Computed values

CsRbRe2O8 in R-3m by r2SCAN with spin–orbit coupling → SOC-induced valence-band spin splitting 0.00 meV, coefficient α of the SOC-induced valence-band spin splitting 0.00 eV Å, CB spin splitting 0.00 meV, SOC-induced spin-splitting parameter α (conduction band) 0.00 eV Å
FeNi2Zn in Cmmm by r2SCAN → minimum Fe–Ni interatomic distance 2.49 Å, minimum Ni–Zn interatomic distance 2.49 Å
Cs2CdTe2 in Ibam by r2SCAN+rVV10 shifted to the HSE06 gap → static refractive index n(0) 2.19, electronic part of the relative permittivity (εel) 4.78, real refractive index (589 nm) 2.35, Δn (long-wavelength limit) 0.103, refractive-index anisotropy at 589 nm 0.131, reciprocal dispersive power 8.4
tellurium in P6_3mc by r2SCAN+rVV10 → formation energy per atom 0.08 eV/atom; vs measured: Te (amorphous): formation enthalpy = 2.7 kcal/mol, or 0.117 eV/atom (298 K, relative to crystalline Te)